Computed values

r2SCAN+rVV10 gives anatase TiO2 with 1 Ti replaced by Hf in a supercell of 8 formula units ((001) film at +2% biaxial strain, space group P2, the ideal anatase cell's axes a ≤ b) (remark: this method missed its lab check; the cell is polar, so this may be a frozen ferroelectric's response; r2SCAN+rVV10 missed a lab check of how strain shifts anatase's soft mode) a wavenumber of the soft transverse optical phonon polarised along a of 217 1/cm, a soft-mode frequency along the b axis of 217 1/cm, a frequency of the c-polarised soft phonon of 326 1/cm, a relative contribution of the soft mode to the lattice dielectric constant along a of 0.20, a proportion of the ionic dielectric response along b arising from the soft phonon of 0.20 and a soft-mode fraction of the ionic dielectric constant along c of 0.12.
LDA gives the 4-formula-unit SrTiO3 perovskite supercell with 1 Ga substituted for Ti and 1 F for O (Pm-symmetry configuration, lowest in energy of those found, stress σ = 0, pseudocubic directions with c ≥ b ≥ a) (remark: the same calculation in r2SCAN+rVV10 missed its lab check; the cell is polar, so this may be a frozen ferroelectric's response; omits the quantum motion that keeps real SrTiO3 non-polar) a wavenumber of the soft transverse optical phonon polarised along a of 136 1/cm, a soft-mode frequency along the b axis of 138 1/cm, a frequency of the c-polarised soft phonon of 102 1/cm, a relative contribution of the soft mode to the lattice dielectric constant along a of 0.46, a proportion of the ionic dielectric response along b arising from the soft phonon of 0.10 and a soft-mode fraction of the ionic dielectric constant along c of 0.23.
LDA gives rutile TiO2 with 1 substitutional Be_Ti and 1 interstitial Be in 16 formula units (lowest-energy configuration found, zero stress, space group C2/m, axes of the ideal rutile cell with a ≤ b) (remark: the same calculation in r2SCAN+rVV10 missed its lab check; the rutile cell is partly reconstructed; the rutile cell can't hold a distortion that may lower it; undoped rutile TiO2 comes out much too soft) a wavenumber of the soft transverse optical phonon polarised along a of 179 1/cm, a soft-mode frequency along the b axis of 140 1/cm, a frequency of the c-polarised soft phonon of 99 1/cm, a relative contribution of the soft mode to the lattice dielectric constant along a of 0.41, a proportion of the ionic dielectric response along b arising from the soft phonon of 0.67 and a soft-mode fraction of the ionic dielectric constant along c of 0.18.
r2SCAN+rVV10 gives (Y, Ta) co-doped SrTiO3 perovskite (1 Y and 1 Ta on Ti sites per 8 f.u.) (zero-stress geometry in P1, lowest-energy atomic arrangement found, axes chosen so that apc ≤ bpc ≤ cpc) (remark: this method missed its lab check; the cell is polar, so this may be a frozen ferroelectric's response; omits the quantum motion that keeps real SrTiO3 non-polar) a wavenumber of the soft transverse optical phonon polarised along a of 61 1/cm, a soft-mode frequency along the b axis of 93 1/cm, a frequency of the c-polarised soft phonon of 160 1/cm, a relative contribution of the soft mode to the lattice dielectric constant along a of 0.10, a proportion of the ionic dielectric response along b arising from the soft phonon of 0.13 and a soft-mode fraction of the ionic dielectric constant along c of 0.10.
LDA gives anatase TiO2 with 2 Ti replaced by Zr in a supercell of 8 formula units (SG P-1, 1 SQS cell, unstressed, ideal-anatase axes a ≤ b) (remark: the same calculation in r2SCAN+rVV10 missed its lab check) a wavenumber of the soft transverse optical phonon polarised along a of 117 1/cm, a soft-mode frequency along the b axis of 235 1/cm, a frequency of the c-polarised soft phonon of 311 1/cm, a relative contribution of the soft mode to the lattice dielectric constant along a of 0.62, a proportion of the ionic dielectric response along b arising from the soft phonon of 0.60 and a soft-mode fraction of the ionic dielectric constant along c of 0.44.
PBEsol gives rutile TiO2 with 2 Ti replaced by In and 2 O by F in a supercell of 8 formula units (lowest arrangement found, stress-free, space group Amm2, the ideal rutile cell's axes a ≤ b) (remark: the same calculation in r2SCAN+rVV10 missed its lab check; undoped rutile TiO2 comes out much too soft) a wavenumber of the soft transverse optical phonon polarised along a of 115 1/cm, a soft-mode frequency along the b axis of 115 1/cm, a frequency of the c-polarised soft phonon of 142 1/cm, a relative contribution of the soft mode to the lattice dielectric constant along a of 0.18, a proportion of the ionic dielectric response along b arising from the soft phonon of 0.18 and a soft-mode fraction of the ionic dielectric constant along c of 0.20.
LDA predicts that MgO in the rock-salt structure with Be occupying 1 of the 16 Mg sites in the cell ((111) film at -2% biaxial strain, space group Cm, pseudocubic axes a ≤ b ≤ c) (remark: the same calculation in r2SCAN+rVV10 missed its lab check; r2SCAN+rVV10 missed a lab check of how strain shifts anatase's soft mode) has a wavenumber of the soft transverse optical phonon polarised along a of 475 1/cm, a soft-mode frequency along the b axis of 475 1/cm, a frequency of the c-polarised soft phonon of 390 1/cm, a relative contribution of the soft mode to the lattice dielectric constant along a of 0.18, a proportion of the ionic dielectric response along b arising from the soft phonon of 0.18 and a soft-mode fraction of the ionic dielectric constant along c of 0.15.
r2SCAN+rVV10 gives anatase TiO2 with 3 Sc for Ti and 1 interstitial Sc in 12 formula units (lowest arrangement found, stress-free, space group P1, the ideal anatase cell's axes a ≤ b) (remark: this method missed its lab check; the cell is polar, so this may be a frozen ferroelectric's response) a wavenumber of the soft transverse optical phonon polarised along a of 129 1/cm, a soft-mode frequency along the b axis of 72 1/cm, a frequency of the c-polarised soft phonon of 376 1/cm, a relative contribution of the soft mode to the lattice dielectric constant along a of 0.13, a proportion of the ionic dielectric response along b arising from the soft phonon of 0.43 and a soft-mode fraction of the ionic dielectric constant along c of 0.17.
LDA gives Ruddlesden-Popper Ba3Zr2O7 ((001) film at +2% biaxial strain, space group Cmcm, the ideal Ruddlesden-Popper cell's axes a ≤ b) (remark: the same calculation in r2SCAN+rVV10 missed its lab check; its symmetry isn't settled; r2SCAN+rVV10 missed a lab check of how strain shifts anatase's soft mode) a wavenumber of the soft transverse optical phonon polarised along a of 52 1/cm, a soft-mode frequency along the b axis of 52 1/cm, a frequency of the c-polarised soft phonon of 126 1/cm, a relative contribution of the soft mode to the lattice dielectric constant along a of 0.71, a proportion of the ionic dielectric response along b arising from the soft phonon of 0.71 and a soft-mode fraction of the ionic dielectric constant along c of 0.14.
PBEsol predicts that anatase TiO2 with 1 Ti replaced by Si in a supercell of 8 formula units ((001)-oriented film under 0% biaxial strain, space group P-42m, axes of the ideal anatase cell with a ≤ b) (remark: the same calculation in r2SCAN+rVV10 missed its lab check; r2SCAN+rVV10 missed a lab check of how strain shifts anatase's soft mode) has a wavenumber of the soft transverse optical phonon polarised along a of 162 1/cm, a soft-mode frequency along the b axis of 162 1/cm, a frequency of the c-polarised soft phonon of 231 1/cm, a relative contribution of the soft mode to the lattice dielectric constant along a of 0.10, a proportion of the ionic dielectric response along b arising from the soft phonon of 0.10 and a soft-mode fraction of the ionic dielectric constant along c of 0.12.
r2SCAN+rVV10 predicts that anatase-phase TiO2 with 4 Ga substituted for Ti and 2 O atoms removed in a cell of 8 formula units (most stable arrangement identified, P1 cell fully relaxed at 0 GPa, ideal anatase axis convention with a ≤ b) (remark: this method missed its lab check; the anatase cell is probably only metastable; the anatase cell is partly reconstructed) has a wavenumber of the soft transverse optical phonon polarised along a of 263 1/cm, a soft-mode frequency along the b axis of 199 1/cm, a frequency of the c-polarised soft phonon of 236 1/cm, a relative contribution of the soft mode to the lattice dielectric constant along a of 0.17, a proportion of the ionic dielectric response along b arising from the soft phonon of 0.14 and a soft-mode fraction of the ionic dielectric constant along c of 0.12.
r2SCAN+rVV10 gives perovskite CaTiO3 with 6 Y for Ca and 6 Al for Ti in 8 formula units (one quasi-random cell, stress-free, space group Pm, pseudocubic axes a ≤ b ≤ c) (remark: this method missed its lab check; the perovskite cell's tilts and polarity may come from its cation order) a wavenumber of the soft transverse optical phonon polarised along a of 209 1/cm, a soft-mode frequency along the b axis of 227 1/cm, a frequency of the c-polarised soft phonon of 242 1/cm, a relative contribution of the soft mode to the lattice dielectric constant along a of 0.32, a proportion of the ionic dielectric response along b arising from the soft phonon of 0.14 and a soft-mode fraction of the ionic dielectric constant along c of 0.16.
r2SCAN+rVV10 predicts that perovskite-type SrTiO3 in which calcium replaces 4 of the strontium atoms in 8 formula units (one special quasirandom structure, (110) film biaxially strained by 0%, Pm phase, pseudocubic a ≤ b) (remark: this method missed its lab check; the perovskite cell's tilts and polarity may come from its cation order; for one orientation of the dopants; the cell is polar, so this may be a frozen ferroelectric's response; r2SCAN+rVV10 missed a lab check of how strain shifts anatase's soft mode; omits the quantum motion that keeps real SrTiO3 non-polar) has a wavenumber of the soft transverse optical phonon polarised along a of 54 1/cm, a soft-mode frequency along the b axis of 58 1/cm, a frequency of the c-polarised soft phonon of 93 1/cm, a relative contribution of the soft mode to the lattice dielectric constant along a of 0.71, a proportion of the ionic dielectric response along b arising from the soft phonon of 0.12 and a soft-mode fraction of the ionic dielectric constant along c of 0.68.
LDA predicts that perovskite SrTiO3 with 1 Sc substituting for Ti and 1 H interstitial per 8 formula units (zero-stress geometry in P1, lowest-energy atomic arrangement found, axes chosen so that apc ≤ bpc ≤ cpc) (remark: the same calculation in r2SCAN+rVV10 missed its lab check; the cell is polar, so this may be a frozen ferroelectric's response; omits the quantum motion that keeps real SrTiO3 non-polar) has a wavenumber of the soft transverse optical phonon polarised along a of 119 1/cm, a soft-mode frequency along the b axis of 76 1/cm, a frequency of the c-polarised soft phonon of 119 1/cm, a relative contribution of the soft mode to the lattice dielectric constant along a of 0.11, a proportion of the ionic dielectric response along b arising from the soft phonon of 0.32 and a soft-mode fraction of the ionic dielectric constant along c of 0.12.
LDA predicts that TiO2 anatase ((112)-oriented film under -1% biaxial strain, space group C2/c, axes of the ideal anatase cell with a ≤ b) (remark: the same calculation in r2SCAN+rVV10 missed its lab check; r2SCAN+rVV10 missed a lab check of how strain shifts anatase's soft mode) has a wavenumber of the soft transverse optical phonon polarised along a of 239 1/cm, a soft-mode frequency along the b axis of 239 1/cm, a frequency of the c-polarised soft phonon of 352 1/cm, a relative contribution of the soft mode to the lattice dielectric constant along a of 0.40, a proportion of the ionic dielectric response along b arising from the soft phonon of 0.40 and a soft-mode fraction of the ionic dielectric constant along c of 0.99.
PBEsol gives anatase TiO2 co-doped with 1 In on Ti and 1 Cl on O sites per 8 formula units (energetically most favorable arrangement found, no external stress, Cm space group, axes of the anatase parent cell with a ≤ b) (remark: the same calculation in r2SCAN+rVV10 missed its lab check; functionals give different forms of the anatase cell; functionals disagree on how polar it is; its symmetry isn't settled) a wavenumber of the soft transverse optical phonon polarised along a of 18 1/cm, a soft-mode frequency along the b axis of 283 1/cm, a frequency of the c-polarised soft phonon of 399 1/cm, a relative contribution of the soft mode to the lattice dielectric constant along a of 0.21, a proportion of the ionic dielectric response along b arising from the soft phonon of 0.13 and a soft-mode fraction of the ionic dielectric constant along c of 0.36.
LDA predicts that rutile TiO2 with 2 Ti replaced by Al and 1 oxygen vacancy in a supercell of 12 formula units (zero-stress geometry in Pm, lowest-energy atomic arrangement found, directions of the perfect rutile cell, taking a ≤ b) (remark: the same calculation in r2SCAN+rVV10 missed its lab check; the cell is polar, so this may be a frozen ferroelectric's response; undoped rutile TiO2 comes out much too soft) has a wavenumber of the soft transverse optical phonon polarised along a of 93 1/cm, a soft-mode frequency along the b axis of 93 1/cm, a frequency of the c-polarised soft phonon of 51 1/cm, a relative contribution of the soft mode to the lattice dielectric constant along a of 0.26, a proportion of the ionic dielectric response along b arising from the soft phonon of 0.26 and a soft-mode fraction of the ionic dielectric constant along c of 0.48.
r2SCAN+rVV10 predicts that rutile TiO2 with 2 Ti replaced by Ga and 1 oxygen vacancy in a supercell of 8 formula units ((110) film commensurately strained to a MoO2 substrate, minimum-energy configuration among those examined, P1, ideal rutile axes ordered a ≤ b) (remark: this method missed its lab check; for one orientation of the dopants; the cell is polar, so this may be a frozen ferroelectric's response; r2SCAN+rVV10 missed a lab check of how strain shifts anatase's soft mode; undoped rutile TiO2 comes out much too soft) has a wavenumber of the soft transverse optical phonon polarised along a of 68 1/cm, a soft-mode frequency along the b axis of 68 1/cm, a frequency of the c-polarised soft phonon of 333 1/cm, a relative contribution of the soft mode to the lattice dielectric constant along a of 0.14, a proportion of the ionic dielectric response along b arising from the soft phonon of 0.25 and a soft-mode fraction of the ionic dielectric constant along c of 0.22.
PBEsol gives rutile-structured TiO2 with Ti-site co-substitution of 1 Be and 1 W per 8-f.u. supercell (lowest-energy arrangement identified, zero stress, space group P1, ideal rutile cell setting with a ≤ b) (remark: the same calculation in r2SCAN+rVV10 missed its lab check; the rutile cell is partly reconstructed; the cell is polar, so this may be a frozen ferroelectric's response; undoped rutile TiO2 comes out much too soft) a wavenumber of the soft transverse optical phonon polarised along a of 206 1/cm, a soft-mode frequency along the b axis of 135 1/cm, a frequency of the c-polarised soft phonon of 261 1/cm, a relative contribution of the soft mode to the lattice dielectric constant along a of 0.28, a proportion of the ionic dielectric response along b arising from the soft phonon of 0.33 and a soft-mode fraction of the ionic dielectric constant along c of 0.23.
LDA predicts that rutile TiO2 with 1 Ti replaced by Mg and 1 oxygen vacancy in a supercell of 8 formula units (lowest-energy config. found, fully strained (101) epi film on RuO2, SG P1, ideal rutile a, b, c axes) (remark: the same calculation in r2SCAN+rVV10 missed its lab check; for one orientation of the dopants; r2SCAN+rVV10 missed a lab check of how strain shifts anatase's soft mode; undoped rutile TiO2 comes out much too soft) has a wavenumber of the soft transverse optical phonon polarised along a of 91 1/cm, a soft-mode frequency along the b axis of 91 1/cm, a frequency of the c-polarised soft phonon of 131 1/cm, a relative contribution of the soft mode to the lattice dielectric constant along a of 0.13, a proportion of the ionic dielectric response along b arising from the soft phonon of 0.10 and a soft-mode fraction of the ionic dielectric constant along c of 0.50.
r2SCAN+rVV10 gives CaTiO3 with the perovskite structure ((110) film at +2% biaxial strain, space group Pna21, pseudocubic axes a ≤ b) (remark: this method missed its lab check; the cell is polar, so this may be a frozen ferroelectric's response; r2SCAN+rVV10 missed a lab check of how strain shifts anatase's soft mode) a wavenumber of the soft transverse optical phonon polarised along a of 99 1/cm, a soft-mode frequency along the b axis of 99 1/cm, a frequency of the c-polarised soft phonon of 138 1/cm, a relative contribution of the soft mode to the lattice dielectric constant along a of 0.51, a proportion of the ionic dielectric response along b arising from the soft phonon of 0.51 and a soft-mode fraction of the ionic dielectric constant along c of 0.40.
PBEsol gives an anatase TiO2/SnO2 (001) superlattice (3/1 cation-plane stacking, zero stress, P-4m2, ideal anatase axes a ≤ b) (remark: the same calculation in r2SCAN+rVV10 missed its lab check) a wavenumber of the soft transverse optical phonon polarised along a of 101 1/cm, a soft-mode frequency along the b axis of 101 1/cm, a frequency of the c-polarised soft phonon of 337 1/cm, a relative contribution of the soft mode to the lattice dielectric constant along a of 0.31, a proportion of the ionic dielectric response along b arising from the soft phonon of 0.31 and a soft-mode fraction of the ionic dielectric constant along c of 0.32.
r2SCAN+rVV10 predicts that perovskite CaTiO3 with 1 Mg for Ti and 1 O vacancy in 8 formula units (lowest arrangement found, stress-free, space group P1, pseudocubic axes a ≤ b ≤ c) (remark: this method missed its lab check; the cell is polar, so this may be a frozen ferroelectric's response) has a wavenumber of the soft transverse optical phonon polarised along a of 98 1/cm, a soft-mode frequency along the b axis of 54 1/cm, a frequency of the c-polarised soft phonon of 91 1/cm, a relative contribution of the soft mode to the lattice dielectric constant along a of 0.36, a proportion of the ionic dielectric response along b arising from the soft phonon of 0.33 and a soft-mode fraction of the ionic dielectric constant along c of 0.12.
LDA gives perovskite NdAlO3 (stress-free, space group R-3c, pseudocubic axes a ≤ b ≤ c) (remark: the same calculation in r2SCAN+rVV10 missed its lab check; functionals give different space groups) a wavenumber of the soft transverse optical phonon polarised along a of 156 1/cm, a soft-mode frequency along the b axis of 156 1/cm, a frequency of the c-polarised soft phonon of 156 1/cm, a relative contribution of the soft mode to the lattice dielectric constant along a of 0.39, a proportion of the ionic dielectric response along b arising from the soft phonon of 0.39 and a soft-mode fraction of the ionic dielectric constant along c of 0.39.
PBEsol predicts that Ruddlesden-Popper Sr2TiO4 with 1 Ca for Sr in 4 formula units (stress-free, space group Cm, the ideal Ruddlesden-Popper cell's axes a ≤ b) (remark: the same calculation in r2SCAN+rVV10 missed its lab check; the cell is polar, so this may be a frozen ferroelectric's response) has a wavenumber of the soft transverse optical phonon polarised along a of 130 1/cm, a soft-mode frequency along the b axis of 132 1/cm, a frequency of the c-polarised soft phonon of 218 1/cm, a relative contribution of the soft mode to the lattice dielectric constant along a of 0.33, a proportion of the ionic dielectric response along b arising from the soft phonon of 0.13 and a soft-mode fraction of the ionic dielectric constant along c of 0.21.
r2SCAN+rVV10 predicts that rock-salt MgO with 3 Be for Mg in 16 formula units (one quasi-random cell, stress-free, space group P1, pseudocubic axes a ≤ b ≤ c) (remark: this method missed its lab check) has a wavenumber of the soft transverse optical phonon polarised along a of 349 1/cm, a soft-mode frequency along the b axis of 415 1/cm, a frequency of the c-polarised soft phonon of 440 1/cm, a relative contribution of the soft mode to the lattice dielectric constant along a of 0.08, a proportion of the ionic dielectric response along b arising from the soft phonon of 0.22 and a soft-mode fraction of the ionic dielectric constant along c of 0.11.
LDA gives rutile TiO2 with 1 Mg for Ti and 2 F for O in 8 formula units (lowest arrangement found, stress-free, space group C2/m, the ideal rutile cell's axes a ≤ b) (remark: the same calculation in r2SCAN+rVV10 missed its lab check; undoped rutile TiO2 comes out much too soft) a wavenumber of the soft transverse optical phonon polarised along a of 82 1/cm, a soft-mode frequency along the b axis of 82 1/cm, a frequency of the c-polarised soft phonon of 137 1/cm, a relative contribution of the soft mode to the lattice dielectric constant along a of 0.49, a proportion of the ionic dielectric response along b arising from the soft phonon of 0.49 and a soft-mode fraction of the ionic dielectric constant along c of 0.25.
PBEsol gives a superlattice of alternating (001) layers of rock-salt MgO and BeO (5/1 periodicity in cation planes, mechanically free, P21 space group, pseudocubic axes chosen so that a ≤ b) (remark: the same calculation in r2SCAN+rVV10 missed its lab check; functionals give different space groups) a wavenumber of the soft transverse optical phonon polarised along a of 382 1/cm, a soft-mode frequency along the b axis of 381 1/cm, a frequency of the c-polarised soft phonon of 206 1/cm, a relative contribution of the soft mode to the lattice dielectric constant along a of 0.40, a proportion of the ionic dielectric response along b arising from the soft phonon of 0.57 and a soft-mode fraction of the ionic dielectric constant along c of 0.30.
PBEsol predicts that perovskite-type BaTiO3 in which germanium replaces 1 of the titanium atoms in 8 formula units (SG R3m, σij = 0, pseudocubic a ≤ b ≤ c) (remark: the same calculation in r2SCAN+rVV10 missed its lab check; the cell is polar, so this may be a frozen ferroelectric's response) has a wavenumber of the soft transverse optical phonon polarised along a of 167 1/cm, a soft-mode frequency along the b axis of 167 1/cm, a frequency of the c-polarised soft phonon of 167 1/cm, a relative contribution of the soft mode to the lattice dielectric constant along a of 0.32, a proportion of the ionic dielectric response along b arising from the soft phonon of 0.32 and a soft-mode fraction of the ionic dielectric constant along c of 0.32.
PBEsol gives anatase TiO2 with 1 Te for Ti in 8 formula units (stress-free, space group Cm, the ideal anatase cell's axes a ≤ b) (remark: the same calculation in r2SCAN+rVV10 missed its lab check; functionals disagree on whether it's polar; the cell is polar, so this may be a frozen ferroelectric's response) a wavenumber of the soft transverse optical phonon polarised along a of 130 1/cm, a soft-mode frequency along the b axis of 193 1/cm and a frequency of the c-polarised soft phonon of 82 1/cm.
LDA gives rutile TiO2 with 1 Sn for Ti in 8 formula units ((101) film clamped to the lattice of MoO2, space group P1, the ideal rutile cell's axes) (remark: the same calculation in r2SCAN+rVV10 missed its lab check; for one orientation of the dopants; the cell is polar, so this may be a frozen ferroelectric's response; r2SCAN+rVV10 missed a lab check of how strain shifts anatase's soft mode; undoped rutile TiO2 comes out much too soft) a wavenumber of the soft transverse optical phonon polarised along a of 53 1/cm, a soft-mode frequency along the b axis of 53 1/cm, a frequency of the c-polarised soft phonon of 109 1/cm, a relative contribution of the soft mode to the lattice dielectric constant along a of 0.41, a proportion of the ionic dielectric response along b arising from the soft phonon of 0.43 and a soft-mode fraction of the ionic dielectric constant along c of 0.42.
PBEsol gives rutile TiO2 with 1 Ti replaced by Ba and 2 O by F in a supercell of 8 formula units (Imm2 symmetry, lowest in energy of the configurations tested, relaxed at zero stress, axes as in ideal rutile (a ≤ b)) (remark: the same calculation in r2SCAN+rVV10 missed its lab check; the rutile cell is partly reconstructed; undoped rutile TiO2 comes out much too soft) a wavenumber of the soft transverse optical phonon polarised along a of 203 1/cm, a soft-mode frequency along the b axis of 203 1/cm, a frequency of the c-polarised soft phonon of 106 1/cm, a relative contribution of the soft mode to the lattice dielectric constant along a of 0.32, a proportion of the ionic dielectric response along b arising from the soft phonon of 0.32 and a soft-mode fraction of the ionic dielectric constant along c of 0.12.